compound & symmetry & case & method & EA [eV] \\
\hline
AgAlSeS & Cc & (110) surface, ending in S over Al, from the bulk band edges & HSE06 & 4.00 \\
tetragonal Al2S3 (112) surface & - & a half layer of AlS2 termination above AlS2 and S, from the bulk band edges & r2SCAN & 4.42 \\
O6Ta2Zn (001) surface & P4_2/mnm & a half layer of ZnO2 termination above Ta, from the bulk band edges & r2SCAN & 3.61 \\
C12H16AgClN4O6 (001) surface & P-42_1c & 2 H termination above 2 H (out of H2O2), 2 C (out of C2N2), 2 H, C2O (out of C4O), a half layer of H, 2 C (out of C4O), 2 N (out of C2N2), 2 O (out of H2O2) and AgCl, from the bulk band edges & HSE06 & -1.29 \\